When the (Si_Hf + Si_Hf) complex in polar orthorhombic HfO₂ (Pca2₁, no. 29) (charge -1, spin 1/2, about C1 symmetry, nucleus: Si with 6 O at 1.79 to 1.87 Å, part of the defect, 3.12 Å from the atom with the most spin) is calculated with PBEsol on HSE06 geometries (remark: this charge is never the stable one; the electron may be partly the host's own), the Voronoi atomic spin population ρ is 0.012 electrons.